CdHg2Mg2Te5 (C222, No. 21)
functional: HSE
heat of formation: -0.64 eV atom⁻¹

Mg5NiPd4 (P4/mmm, No. 123)
functional: WC
remark: doubtful: it includes the strain energy of another functional's geometry
heat of formation: -0.60 eV atom⁻¹

La3LiMg3Pt2 (P-62m, No. 189)
functional: vdW-DF2
remark: doubtful: it includes the strain energy of another functional's geometry
heat of formation: -0.71 eV atom⁻¹

Ti5Sn (Cmmm)
functional: MACE-MPA-0 (machine-learned potential)
heat of formation: -0.19 eV atom⁻¹